BaCrF5 (P212121): calculated and measured properties

Néel temperature
- lab: 3.4 K (orthorhombic)
- calculated, r²SCAN+U: 1.5 K